Computed values

Q: What does LAK on r2SCAN geometries give for a Ga atom (bonded to 4 O; 3.55 Å from the defect) at interstitial H (charge -1; as H on metal; nearest metals Zn at 1.7 Å, In at 1.9 Å, Zn at 2.4 Å, In at 3.1 Å and Ga at 3.5 Å) in glassy InGaZnO4 (remark: such values missed their lab check; a learned potential made the glass; usually not the lowest form at this charge)?
A: The ⁷¹Ga quadrupole coupling C_Q (eQV_zz/h) is -13.1 MHz.

Task: estimate the LAK on r2SCAN geometries result for a Ga atom (bonded to 5 O at 1.81 to 2.09 Å) in glassy Ga2O3 (quenched, defect-free, sample ID 3) (remark: such values missed their lab check; a learned potential made the glass).
Answer: ⁷¹Ga quadrupole coupling C_Q (eQV_zz/h) -23.6 MHz